DFT results

[r²SCAN+rVV10] Cs2KCrBr6 [Fm-3m], (110) surface, 15.7 Å film (remark: doubtful: it includes the strain energy of another functional's geometry): surface formation energy = 0.25 J/m²
[HSE06] WOBr2I2 [C2/m], sulfur dopant on a bromine site (S_Br), 10% S substitution: electronic density of states near the Fermi level (within about 0.4 eV) = 0.166 states/eV per atom
[r2SCAN] Ga2PdRu [P4/mmm], (110) surface, 4.3 Å thick film (remark: doubtful): electronic density of states near the Fermi level (within about 0.2 eV) = 0.782 states/eV per atom
[DSH] K2TaNbO6 [Cm]: computed maximum bandgap in the neighbourhood of the Fermi energy = 4.484 eV, computed electronic gap between occupied and empty levels = 4.484 eV; vs experiment: KTa0.5Nb0.5O3 (alloy): band gap = 3.6 eV
[HSE06] Pd3K2Se4 [Fmmm], (110) surface, 10.9 Å thick film (remark: doubtful: it includes the strain energy of another functional's geometry): surface formation energy = 0.82 J/m²
[r2SCAN] Zn5TiHf4 [P4/mmm]: E_form = -0.23 eV atom⁻¹
[PBEsol] W2N3 [Cm], tin dopant on a tungsten site (Sn_W) (site 1 of 3), 1 out of 12: electronic density of states near the Fermi level (within about 0.4 eV) = 0.209 states/eV per atom
[r2SCAN] CuPtTi2 [P4/mmm], neutral carbon at an interstitial site (C_i), supercell of 32 atoms: electronic density of states near the Fermi level (within about 0.4 eV) = 0.991 states/eV per atom
[HSE06] Ti2Ba3O6 [I4/mmm], (101) surface, 11.7 Å thick film: computed band gap E_g = 0.00 eV
[SevenNet-0 (machine-learned potential)] D022 Al3Ti, gold dopant on an aluminum site (Au_Al) (site 1 of 2), 1 out of 27: ΔE_sub = -0.17 eV
[PET-OMat-S (machine-learned potential)] W2IrPt [P4/mmm]: average volume per atom = 15.4 A^3/atom
[LDA] Ni4Pd4Pt [I4/mmm]: electronic density of states near the Fermi level (within about 0.4 eV) = 1.565 states/eV per atom, spin polarisation in the vicinity of the Fermi level = -49.19 %, largest on-site spin moment = 0.773 μB